DFT results

formula & system & method & remark & energy of removal at the most favourable site found, using surface ligands where any are needed [eV] \\
\hline
initially bare NiAl(110), after adsorbing 1.1 O per nm² & removal of one surface atom as AlO(g), 0.92 nm² cell & rev-vdW-DF2//r2SCAN+rVV10 & not checked against measurements; an upper bound & 6.20 \\
initially pristine wurtzite ZnO(10-10) with HCl adsorbed at 3.0 nm⁻² & removal of one surface atom as ZnCl2(g), 1.34 nm² cell & r2SCAN+rVV10 & not checked against measurements; an upper bound & 3.68 \\
HF-covered Si(110):H (one H atop each top-layer Si atom, 2.4 adsorbed HF per nm²) & removal of one surface atom as SiF3(g), 1.25 nm² cell & rev-vdW-DF2//r2SCAN+rVV10 & not checked against measurements; a rebuilt layer, which a real surface needn't reach; an upper bound & 3.04 \\
diamond(100)(2×1) + 11.9 H/nm², adsorbed on the bare symmetric-dimer surface & removal of one surface atom as CH(g), 1.01 nm² cell & RPBE//r2SCAN+rVV10 & not checked against measurements; an upper bound; r2SCAN+rVV10's magnetism here may be an artefact & 9.99 \\